## orthorhombic TiV2C (space group Cmcm)
GGA-PBEsol results
density: 6.00 g/cm³
energy above competing phases: 60 meV/atom
states at Fermi level: 0.71 per eV per atom